First-principles data

According to r2SCAN+rVV10, In1 Si1 Te3 (P-31m, trigonal) has a formation energy per atom of -0.3 eV/atom. At the DFT-r2SCAN level, Mg6SiO8 (Fm-3m) shows a formation energy per atom of -3.0 eV/atom. According to r2SCAN+U+rVV10, Cu1 Gd3 O6 (R-3, rhombohedral) has a formation energy per atom of -2.9 eV/atom. According to DFT-r2SCAN, C2 Sb1 Th2 (C2/m, monoclinic) has a formation energy per atom of -0.7 eV/atom. According to r2SCAN+rVV10, rock-salt NaF (Fm-3m) has a formation energy per atom of -3.0 eV/atom. Experimentally, NaF (Fm-3m) has a formation enthalpy of -573.65 kJ/mol (298.15 K). According to r2SCAN+rVV10, Pb2 Pt3 Se2 (Cmcm, orthorhombic) has a formation energy per atom of -0.4 eV/atom. At the DFT-r2SCAN level, Ba8 Bi4 O17 (Cm, monoclinic) shows a formation energy per atom of -2.2 eV/atom. According to DFT-r2SCAN, VCo2Pd (R-3m) has a formation energy per atom of -0.1 eV/atom. At the DFT-r2SCAN level, Cu1 Sn2 Y1 (Cmcm, orthorhombic) shows a formation energy per atom of -0.4 eV/atom. According to DFT-r2SCAN, Co1 P2 Sc3 (Pnma, orthorhombic) has a formation energy per atom of -1.2 eV/atom. At the DFT-r2SCAN level, Co4 Fe1 Ga1 (P3m1, trigonal) shows a formation energy per atom of -0.1 eV/atom. According to DFT-r2SCAN, B3 Li1 N6 Sr4 (Im-3m, cubic) has a formation energy per atom of -1.3 eV/atom.